[harmonic transition-state theory on optB88-vdW//rev-vdW-DF2] reaction Ru(cod)(CO)3* → Ru(cod)(CO)2* + CO* on Ru(0001) precovered with 7.5 NH per nm², 1.59 nm² cell, cod: 1,5-cyclooctadiene (remark: the same calculation in rev-vdW-DF2 missed its lab check on clean surfaces' barriers; the layer has a lower arrangement that the search missed; may be too fast, as any rise to the separated fragments isn't counted): log10 of the reactive sticking coefficient at 300 °C, neglecting site blocking by the layer = 0.0
[harmonic transition-state theory on optB88-vdW//rev-vdW-DF2] the reaction CH3CH2OH* → CH3CHOH* + H* on Rh(111) precovered with 1.9 (EtCp) per nm², 1.57 nm² cell (remark: the same calculation in rev-vdW-DF2 missed its lab check on clean surfaces' barriers; any barrier to entering the layer is left out): log10 of the reactive sticking coefficient at 300 °C, neglecting site blocking by the layer = -3.3
[harmonic transition-state theory on rev-vdW-DF2] HCOOH* → CHOH* + O* on Ir(111) precovered with 1.9 hfac nm⁻², 1.61 nm² cell, hfac: hexafluoroacetylacetonate (remark: this method missed its lab check on clean surfaces' barriers; any barrier to entering the layer is left out): log10 of the reactive sticking coefficient at 300 °C, neglecting site blocking by the layer = -6.8